First-principles data

Within r2SCAN+U shifted to the HSE06 gap, CrTiVO6 (P4_2nm) is found to have a calculated onset–gap separation (E_onset − E_gap) of 0.15 eV, a photon energy at which the direct absorption coefficient reaches 10 μm⁻¹ of 2.16 eV, an absorption coefficient at 589 nm from direct transitions of 8.2 per μm and a maximum theoretical PV efficiency for a 0.5-micrometer-thick absorber (direct absorption only) of 21.8 %.
Within r2SCAN+rVV10 shifted to the HSE06 gap, ScPSe3S (P-1) is found to have a calculated onset–gap separation (E_onset − E_gap) of 0.30 eV, a photon energy at which the direct absorption coefficient reaches 10 μm⁻¹ of 2.98 eV, an absorption coefficient at 589 nm from direct transitions of 0.88 per μm and a maximum theoretical PV efficiency for a 0.5-micrometer-thick absorber (direct absorption only) of 17.0 %.
NaLi2AcBi2 (P-3m1) was studied in r2SCAN shifted to the HSE06 gap+SOC, where its calculated onset–gap separation (E_onset − E_gap) equals 0.74 eV, its photon energy at which the direct absorption coefficient reaches 10 μm⁻¹ equals 1.27 eV, its absorption coefficient at 589 nm from direct transitions equals 32 per μm and its maximum theoretical PV efficiency for a 0.5-micrometer-thick absorber (direct absorption only) equals 0.6 %.
Cu2Mg3Si4O14 (C2/c) was studied in r2SCAN shifted to the HSE06 gap, where its calculated onset–gap separation (E_onset − E_gap) equals 0.06 eV, its photon energy at which the direct absorption coefficient reaches 10 μm⁻¹ equals 2.98 eV, its absorption coefficient at 589 nm from direct transitions equals 0.00 per μm and its maximum theoretical PV efficiency for a 0.5-micrometer-thick absorber (direct absorption only) equals 14.7 %.
Ca2InMoO6 (C2/m) was studied in r2SCAN+U shifted to the HSE06 gap, where its calculated onset–gap separation (E_onset − E_gap) equals 1.67 eV, its photon energy at which the direct absorption coefficient reaches 10 μm⁻¹ equals 3.79 eV, its absorption coefficient at 589 nm from direct transitions equals 0.59 per μm and its maximum theoretical PV efficiency for a 0.5-micrometer-thick absorber (direct absorption only) equals 6.5 %.
Ca2PtH4 (Pmmn) was studied in r2SCAN shifted to the HSE06 gap, where its calculated onset–gap separation (E_onset − E_gap) equals 0.27 eV, its photon energy at which the direct absorption coefficient reaches 10 μm⁻¹ equals 2.13 eV, its absorption coefficient at 589 nm from direct transitions equals 8.5 per μm and its maximum theoretical PV efficiency for a 0.5-micrometer-thick absorber (direct absorption only) equals 21.5 %.
K2CePd3S6 (Fmmm) was studied in r2SCAN+rVV10 shifted to the HSE06 gap, where its calculated onset–gap separation (E_onset − E_gap) equals 0.13 eV, its photon energy at which the direct absorption coefficient reaches 10 μm⁻¹ equals 2.04 eV, its absorption coefficient at 589 nm from direct transitions equals 14 per μm and its maximum theoretical PV efficiency for a 0.5-micrometer-thick absorber (direct absorption only) equals 24.0 %.
Mg2ZrS4 (P4_122) was studied in r2SCAN shifted to the HSE06 gap, where its calculated onset–gap separation (E_onset − E_gap) equals 0.49 eV, its photon energy at which the direct absorption coefficient reaches 10 μm⁻¹ equals 3.31 eV, its absorption coefficient at 589 nm from direct transitions equals 0.00 per μm and its maximum theoretical PV efficiency for a 0.5-micrometer-thick absorber (direct absorption only) equals 6.0 %.
Within r2SCAN+U shifted to the HSE06 gap, MnOF (R-3m) is found to have a calculated onset–gap separation (E_onset − E_gap) of 0.00 eV, a photon energy at which the direct absorption coefficient reaches 10 μm⁻¹ of 2.38 eV, an absorption coefficient at 589 nm from direct transitions of 0.00 per μm and a maximum theoretical PV efficiency for a 0.5-micrometer-thick absorber (direct absorption only) of 16.1 %.
Within r2SCAN shifted to the HSE06 gap, CaCdAsH (R-3m) is found to have a calculated onset–gap separation (E_onset − E_gap) of 0.28 eV, a photon energy at which the direct absorption coefficient reaches 10 μm⁻¹ of 2.74 eV, an absorption coefficient at 589 nm from direct transitions of 7.2 per μm and a maximum theoretical PV efficiency for a 0.5-micrometer-thick absorber (direct absorption only) of 20.0 %.
C10H7BrN2O2 (P-1) was studied in r2SCAN+rVV10 shifted to the HSE06 gap, where its calculated onset–gap separation (E_onset − E_gap) equals 0.10 eV, its photon energy at which the direct absorption coefficient reaches 10 μm⁻¹ equals 2.51 eV, its absorption coefficient at 589 nm from direct transitions equals 0.00 per μm and its maximum theoretical PV efficiency for a 0.5-micrometer-thick absorber (direct absorption only) equals 13.3 %.
K2V8O21 (C2/m) was studied in r2SCAN shifted to the HSE06 gap, where its calculated onset–gap separation (E_onset − E_gap) equals 0.30 eV, its photon energy at which the direct absorption coefficient reaches 10 μm⁻¹ equals 3.10 eV, its absorption coefficient at 589 nm from direct transitions equals 0.00 per μm and its maximum theoretical PV efficiency for a 0.5-micrometer-thick absorber (direct absorption only) equals 7.6 %.
KNpTiO5 (C2/c) was studied in r2SCAN shifted to the HSE06 gap, where its calculated onset–gap separation (E_onset − E_gap) equals 0.24 eV, its photon energy at which the direct absorption coefficient reaches 10 μm⁻¹ equals 3.13 eV, its absorption coefficient at 589 nm from direct transitions equals 0.00 per μm and its maximum theoretical PV efficiency for a 0.5-micrometer-thick absorber (direct absorption only) equals 4.8 %.
Within r2SCAN+rVV10 shifted to the HSE06 gap, Ba6As2PN (P2_1/c) is found to have a calculated onset–gap separation (E_onset − E_gap) of 0.55 eV, a photon energy at which the direct absorption coefficient reaches 10 μm⁻¹ of 2.21 eV, an absorption coefficient at 589 nm from direct transitions of 5.5 per μm and a maximum theoretical PV efficiency for a 0.5-micrometer-thick absorber (direct absorption only) of 21.9 %.
RbLiZrTe3 (P2_1/m) was studied in r2SCAN+rVV10 shifted to the HSE06 gap, where its calculated onset–gap separation (E_onset − E_gap) equals 0.18 eV, its photon energy at which the direct absorption coefficient reaches 10 μm⁻¹ equals 1.34 eV, its absorption coefficient at 589 nm from direct transitions equals 13 per μm and its maximum theoretical PV efficiency for a 0.5-micrometer-thick absorber (direct absorption only) equals 26.6 %.
Within r2SCAN shifted to the HSE06 gap, Ba5Ir2O10 (C222_1) is found to have a calculated onset–gap separation (E_onset − E_gap) of 0.00 eV, a photon energy at which the direct absorption coefficient reaches 10 μm⁻¹ of 1.42 eV, an absorption coefficient at 589 nm from direct transitions of 7.9 per μm and a maximum theoretical PV efficiency for a 0.5-micrometer-thick absorber (direct absorption only) of 33.1 %.
Within r2SCAN shifted to the HSE06 gap, Ca2LuRuO6 (C2/m) is found to have a calculated onset–gap separation (E_onset − E_gap) of 0.44 eV, a photon energy at which the direct absorption coefficient reaches 10 μm⁻¹ of 3.10 eV, an absorption coefficient at 589 nm from direct transitions of 0.00 per μm and a maximum theoretical PV efficiency for a 0.5-micrometer-thick absorber (direct absorption only) of 6.7 %.
AuSe4S2Br2 (P-1) was studied in r2SCAN+rVV10 shifted to the HSE06 gap, where its calculated onset–gap separation (E_onset − E_gap) equals 0.12 eV, its photon energy at which the direct absorption coefficient reaches 10 μm⁻¹ equals 1.11 eV, its absorption coefficient at 589 nm from direct transitions equals 14 per μm and its maximum theoretical PV efficiency for a 0.5-micrometer-thick absorber (direct absorption only) equals 19.0 %.
Mg2MnN2 (C2/m) was studied in r2SCAN shifted to the HSE06 gap, where its calculated onset–gap separation (E_onset − E_gap) equals 0.55 eV, its photon energy at which the direct absorption coefficient reaches 10 μm⁻¹ equals 1.63 eV, its absorption coefficient at 589 nm from direct transitions equals 36 per μm and its maximum theoretical PV efficiency for a 0.5-micrometer-thick absorber (direct absorption only) equals 13.8 %.
Within r2SCAN shifted to the HSE06 gap, Np2O2S (P-3m1) is found to have a calculated onset–gap separation (E_onset − E_gap) of 0.06 eV, a photon energy at which the direct absorption coefficient reaches 10 μm⁻¹ of 2.23 eV, an absorption coefficient at 589 nm from direct transitions of 2.1 per μm and a maximum theoretical PV efficiency for a 0.5-micrometer-thick absorber (direct absorption only) of 20.0 %.
Within r2SCAN+rVV10 shifted to the HSE06 gap, TlInSnBr6 (P312) is found to have a calculated onset–gap separation (E_onset − E_gap) of 0.49 eV, a photon energy at which the direct absorption coefficient reaches 10 μm⁻¹ of 3.94 eV, an absorption coefficient at 589 nm from direct transitions of 0.00 per μm and a maximum theoretical PV efficiency for a 0.5-micrometer-thick absorber (direct absorption only) of 3.7 %.
Within r2SCAN+rVV10 shifted to the HSE06 gap, BaCeAg2Cl8 (P-1) is found to have a calculated onset–gap separation (E_onset − E_gap) of 0.13 eV, a photon energy at which the direct absorption coefficient reaches 10 μm⁻¹ of 1.54 eV, an absorption coefficient at 589 nm from direct transitions of 13 per μm and a maximum theoretical PV efficiency for a 0.5-micrometer-thick absorber (direct absorption only) of 29.5 %.
Within r2SCAN shifted to the HSE06 gap, AgSb5O13 (Cmcm) is found to have a calculated onset–gap separation (E_onset − E_gap) of 0.67 eV, a photon energy at which the direct absorption coefficient reaches 10 μm⁻¹ of 4.41 eV, an absorption coefficient at 589 nm from direct transitions of 0.00 per μm and a maximum theoretical PV efficiency for a 0.5-micrometer-thick absorber (direct absorption only) of 7.4 %.
Within r2SCAN+rVV10 shifted to the HSE06 gap, RbCdGeP2 (P-1) is found to have a calculated onset–gap separation (E_onset − E_gap) of 0.38 eV, a photon energy at which the direct absorption coefficient reaches 10 μm⁻¹ of 2.49 eV, an absorption coefficient at 589 nm from direct transitions of 1.3 per μm and a maximum theoretical PV efficiency for a 0.5-micrometer-thick absorber (direct absorption only) of 17.8 %.